Calculated properties

HfO2 (space group Pca21), Sc on Hf's site next to Si on Hf's site, charge -2, spin 1/2, about C1 symmetry by hybrid DFT (HSE06) (remark: the electron may be partly the host's own) => net spin magnetization summed over all Hf sites 0.04 electrons, net spin magnetization summed over all O sites 0.35 electrons, net spin magnetization summed over all Sc sites 0.01 electrons, net spin magnetization summed over all Si sites 0.60 electrons